According to DFT-r2SCAN, Ti2Cu3 [I4/mmm] (remark: the magnetic order is undecided) has a largest local moment of 0.48 μ_B, a volume magnetization μ_0M of 0.00 T, an unsigned degree of spin polarisation at E_F of 0.00 % and an energy advantage of parallel spin alignment over the best alternative arrangement of -3 meV per magnetic atom.
According to r2SCAN+U, Ni3O5H4 [Pnma, No. 62] has a largest local moment of 1.70 μ_B, a volume magnetization μ_0M of 0.00 T and an energy advantage of parallel spin alignment over the best alternative arrangement of -35 meV per magnetic atom.